First-principles data

MACE-MPA-0 (machine-learned potential) run on CuAu-ordered Ga0.5Al0.5N finished: compression modulus = 171 GPa
PET-MAD-S 1.6 (machine-learned potential) run on monoclinic ScYAl2N4 in Pm, No. 6 (remark: without LO-TO splitting) finished: highest optical phonon frequency at Γ = 735 cm-1
PBE+D3(BJ) run on trigonal In3Ga2AlN6 in P3m1, No. 156 (remark: doubtful: the gap is so narrow that the bands may be inverted) finished: harmonic mean of the directional hole effective masses = 0.254 m₀
HSE06@PBE run on orthorhombic Cs2Au2Br5Cl in Fmm2, No. 42, ε_biax = +3% in the (001) plane finished: calculated E_g = 1.54 eV
PBE+U run on Na11Ag3Mn2O9 in P3 finished: cell parameter a = 6.794 Å, unit cell dimension c = 9.379 Å
DFT (PBEsol) run on In2ScAlO6 in P-6m2 finished: cell parameter a = 3.358 Å, unit cell dimension c = 12.13 Å, mass density = 5.574 g/cm3, ⟨d_NN⟩ = 2.001 Å
revPBE+D3(BJ) run on orthorhombic Li2PNO2 in Cmc21, No. 36, under biaxial strain of +3% in the (010) plane, other dimensions fixed finished: calculated E_g = 5.61 eV
DFT (PBE) run on cubic Fe5Ni3 in Im-3m, No. 229 finished: electronic density of states near the Fermi level (within about 0.2 eV) = 1.444 states/eV per atom, spin polarisation near the Fermi level = -76.18 %, highest spin moment of any atom = 2.741 Bohr magnetons
MACE-MPA-0 (machine-learned potential) run on rhombohedral TiWCo3Al3 in R-3m, No. 166 finished: formation enthalpy = -0.18 eV atom⁻¹
SevenNet-l3i5+D3(BJ) (machine-learned potential) run on ZnHg5S6 in Pm finished: lowest ω_opt(Γ) (< 0 if imaginary) = 14.29 cm-1
DFT (PBEsol) run on rhombohedral KZn2BO3Cl2 in R32, No. 155, under biaxial strain of +1.6% in the (0001) plane, other dimensions fixed finished: ⟨d_NN⟩ = 1.909 Å, shortest O nearest-neighbour distance = 1.384 Å, first-shell O bond distance (max.) = 1.384 Å
DFT (PBEsol) run on YAlO3 in R-3c finished: harmonic mean of the directional hole effective masses = 0.928 m₀